Calculated properties

## Bi<sub>2</sub>Te<sub>3</sub> [#12]
r2SCAN shifted to the HSE06 gap + spin-orbit coupling results
real part of the refractive index for E ∥ b at 589 nm: 4.52
refractive index at 589 nm at 27° to the c axis: 4.08
principal refractive index at 589 nm (33° from a): 5.35
expt.: Bi2Te3 (phase not stated): refractive index = 9.2 (single crystal, in the basal plane, over 8-14 um wavelength)

## NaPb<sub>2</sub>PuCl<sub>8</sub> [#10]
r2SCAN+rVV10 results
Pu magnetic moment: 4.71 μB

## AgScNpSe4 [Imma]
r2SCAN+rVV10 results
Ag 4d PDOS per atom integrated over occupied states: 9.8
centroid of the occupied Ag 4d PDOS (E<sub>VBM</sub> = 0): -2.97 eV
Sc 3d PDOS per atom integrated over occupied states: 1.6
Np 6d PDOS per atom integrated over occupied states: 2.3
Np 5f PDOS per atom integrated over occupied states: 4.0
centroid of the occupied Np 5f PDOS (E<sub>VBM</sub> = 0): -0.69 eV

## C<sub>12</sub>H<sub>14</sub>N<sub>2</sub>O<sub>3</sub>S [#2]
r2SCAN+rVV10 results
conduction-band effective mass 19° off the ac-plane normal: 1.9 m_e
effective mass of electrons at an angle of 18° to [11−1]: 9.1 m_e
effective mass of electrons at an angle of 8° to [101]: 25 m_e

## LaSc<sub>2</sub>Ag<sub>2</sub> [#127]
r2SCAN meta-GGA results
Sc–Ag nearest-neighbor distance: 2.94 angstrom
La–La nearest-neighbor distance: 3.22 angstrom

## Sc6AsP2S3 [C2/m]
r2SCAN meta-GGA results
reflection dip wavelength λ<sub>dip</sub>: 750 nm
reflectivity at the bottom of the spectral dip: 15 %

## Sc<sub>2</sub>ZrIr<sub>9</sub> [#123]
r2SCAN meta-GGA results
(ρλ)_max (worst transport axis): 8.92 ×10⁻¹⁶ Ω m²

## Li<sub>3</sub>NpV<sub>2</sub>S<sub>6</sub> [#12]
HSE06 hybrid DFT results
theoretical bandgap energy: 1.35 eV

## Tb3FeGaS7 [P63]
r2SCAN meta-GGA results
rigidity modulus: 34.1 GPa
Young's modulus E: 87.4 GPa
lateral contraction ratio ν: 0.28
volumetric mass density: 5.55 g/cm3
bulk modulus: 67.1 GPa
universal anisotropy factor A<sub>U</sub>: 0.03

## CsLiBeH<sub>4</sub> [#11]
r2SCAN meta-GGA results
effective mass of electrons at an angle of 4° to [10−1]: 0.72 m_e
electron effective mass at 31° from the normal to the bc plane: 0.83 m_e
electron effective mass along [010]: 0.85 m_e

## C20H13BrO2S [P-1]
r2SCAN+rVV10 results
density-of-states mass of conduction electrons: 6.5 m_e
effective density of states in the conduction band at 300 K: 4.1e+20 cm^-3
energy separation between the two lowest conduction bands: 0.00 eV
hole effective mass m<sub>p</sub>*: 5.2 m_e
valence band DOS mass: 7.0 m_e
effective density of states in the valence band at 300 K: 4.7e+20 cm^-3

## C<sub>5</sub>H<sub>5</sub>BrN<sub>2</sub> [#14]
HSE06 hybrid DFT results
theoretical bandgap energy: 4.14 eV